Calculated properties

[HSE06-D3(BJ)//r2SCAN+rVV10] H-terminated Si(111) with one H per top-layer Si atom, etch step (*Si)SiH2F → *SiF + SiH2(g) (SiH2 leaving), 1.15 nm² cell (remark: r2SCAN+rVV10 missed its lab check on barriers; a structure isn't fully relaxed; the products lie above the transition state; the saddle covers only part of the step): maximum energy climb along the path through desorption, from any state to a later one = 3.16 eV
[HSE06-D3(BJ)//r2SCAN+rVV10] hydroxylated (101) surface of α-cristobalite SiO2, 4.9 OH nm⁻², all single silanols, reaction O-H* + SiMe2(NMe2)2 → O-SiMe2(NMe2)* + HNMe2 (first ligand exchange), 1.63 nm² cell (remark: r2SCAN+rVV10 missed its lab check on barriers; a higher saddle may lie on the way; includes a rearrangement after desorption): overall barrier height, largest energy difference between any state and a later, higher one, counting desorption = 0.59 eV
[ωB97M-V//r2SCAN+rVV10] hydroxylated monoclinic HfO2(-111), with 2.3 terminal OH and 2.3 bridging OH per nm², reaction O-H* + Zr(NMe2)4 → O-Zr(NMe2)3* + HNMe2 (first ligand exchange), 1.31 nm² cell (remark: r2SCAN+rVV10 missed its lab check on barriers; includes a rearrangement after desorption): overall barrier height, largest energy difference between any state and a later, higher one, counting desorption = 0.11 eV